First-principles data

DFT (PBEsol) predicts that ScInGaN₃ in P3m1 (ε_biax = +2.25% in the (0001) plane) has a c33 of 351.6 GPa, a c44 of 88.21 GPa, an E_strained − E_unstrained of 14.78 meV atom⁻¹, a Voigt-Reuss-Hill Poisson ratio ν_VRH of 0.292, a polycrystalline P-wave velocity of 6.589 km/s and a transverse wave speed cT in a polycrystalline solid of 3.569 km/s.